Rb2LaScS4 (P-3m1)
functional: DFT-PBEsol
remark: without LO-TO splitting
top optical phonon: 308 cm⁻¹

Ge4Se2STe (Cmmm)
functional: SevenNet-l3i5 (machine-learned potential)
energy of formation: -0.16 eV per atom